DFT results

monoclinic Sr4SbPBr2 (space group P21/m, #11)
functional: AM05
hole conductivity effective mass (directional harmonic mean): 0.558 m_0

Ba3RhC3N3 (space group P63/m), +1.6% uniaxial strain along [11-20], other dimensions held
functional: PBEsol
hole conductivity effective mass (directional harmonic mean): 1.374 m_0
E_strained − E_unstrained: 1.185 meV/atom
uniaxial stress (tension positive): 1.444 GPa

orthorhombic Li2HgGeS2Se2 (space group Fmm2, #42), (001) biaxial strain, ε = -2%
functional: HSE06
remark: doubtful
hole conductivity effective mass (directional harmonic mean): 0.944 m_0

tetragonal MgSn2S2Se (space group I4mm, #107)
functional: r2SCAN
hole conductivity effective mass (directional harmonic mean): 0.147 m_0